DFT results

[r²SCAN] LiBaLaIrO₆(111) surface [F4̄3m] (remark: perhaps lowered by a distortion): surface energy γ = 0.7 J/m²
[r²SCAN] Hf₂Ta₂B₂C₃(011̄3) surface [P3̄m1]: surface energy γ = 2.0 J/m²
[r²SCAN+rVV10] TlSbSeS [P21/m], (110) surface: surface energy γ = 0.3 J/m²
[r²SCAN] MnP-type NiSi(011) surface, NSP calculation: surface energy γ = 1.7 J/m²
[r²SCAN+U] Cd₂MnO₄(111) surface [Pbam]: surface energy γ = 1.0 J/m²
[r²SCAN] FeH(111) surface [Fm3̄m]: surface energy γ = 1.4 J/m²
[r²SCAN] Mn₂Co₃(202̄5) surface [R3̄m]: surface energy γ = 2.4 J/m²
[r²SCAN] inverse Heusler Fe₂RhGe(111) surface: surface energy γ = 1.8 J/m²
[r²SCAN] RbBF₄(001) surface [Pnma]: surface energy γ = 0.1 J/m²
[r²SCAN] Mn₂PtO₆(101) surface [P4₂/mnm]: surface energy γ = 1.8 J/m²
[r²SCAN] AgGaS2 [P63/mmc], (11-28) surface (remark: perhaps lowered by a distortion): surface energy γ = 0.2 J/m²
[r²SCAN] MnCuP [P-62m], (20-21) surface: surface energy γ = 1.0 J/m²
[r²SCAN] Na₂HgSn(110) surface [Cmcm]: surface energy γ = 0.3 J/m²
[r²SCAN] InRhF6 [R-3], (2-1-13) surface: surface energy γ = 1.0 J/m²
[r²SCAN] LiCaFeN2 [P3m1], (11-21) surface (remark: may be polar): surface energy γ = 1.2 J/m²
[r²SCAN] CoBe3O [P-4m2], (001) surface, no spin: surface energy γ = 1.4 J/m²
[r²SCAN] BaSr₂O₃(101̄3) surface [P3̄m1]: surface energy γ = 0.7 J/m²
[r²SCAN] Be15Al4O21 [P31m], (2-1-11) surface (remark: may be polar): surface energy γ = 1.8 J/m²
[r²SCAN] Cr₆GaGe(201) surface [Pm3̄]: surface energy γ = 1.6 J/m²
[r²SCAN] GeSe₂S(202̄1) surface [P3₂21]: surface energy γ = 0.2 J/m²
[r²SCAN] Ta₂Fe₆C(103) surface [I4/mmm]: surface energy γ = 2.7 J/m²
[r²SCAN] Zr2Nb6Mn9Be2 [P-6m2], (0001) surface: surface energy γ = 2.5 J/m²
[r²SCAN] Ir2WO6 [Pbcn], (100) surface (remark: may be polar): surface energy γ = 1.6 J/m²
[r²SCAN] perovskite InCrO₃(001) surface: surface energy γ = 1.7 J/m²
[r²SCAN] Zr3NbNi2 [Fd-3m], (210) surface, no spin: surface energy γ = 2.1 J/m²
[r²SCAN] SrRu₂O₆(101̄1) surface [P3̄1m]: surface energy γ = 0.9 J/m²
[r²SCAN] MnCo₂Rh(100) surface [F4̄3m]: surface energy γ = 2.1 J/m²
[r²SCAN] Bi₂Fe₂O₇(100) surface [Ima2] (remark: perhaps lowered by a distortion): surface energy γ = 1.0 J/m²
[r²SCAN] Nb2W6Mn [P-3m1], (10-11) surface: surface energy γ = 3.3 J/m²
[r²SCAN] V3Sn [Pm-3n], (310) surface: surface energy γ = 2.0 J/m²
[r²SCAN+rVV10] LiMo₄Co₅Ge₅(101) surface [I4̄], NSP calculation (remark: may be polar): surface energy γ = 2.7 J/m²
[r²SCAN] Co₂FeAl(102) surface [P4/mmm]: surface energy γ = 2.5 J/m²